{"formula": "MgHfSn2", "sg": "R-3m", "case": "(11-20) facet, 8.3-Å-thick slab", "xc": "MVS", "WF [eV]": 3.83}